| Crystal | Space group | Theory | Result |
|---|---|---|---|
| cubic SrMoO3 | - | r2SCAN | maximum local moment m_max 0.78 μB; magnetization 0.00 T; Fermi-level spin polarization magnitude 0.0 %; energy of the lowest non-ferromagnetic order relative to the ferromagnetic state -95 meV per magnetic atom |
| NaBaSb | Pnma | HSE06 | calculated VBM–CBM gap 1.38 eV |